Within r2SCAN+rVV10, Bi2 Ga1 In2 (space group Ibam) is found to have a Fermi-level density of states of 0.47 per eV per atom. Nb1 Rh1 Ta2 (space group Fm-3m) was studied in r2SCAN, where its Fermi-level density of states equals 0.49 per eV per atom.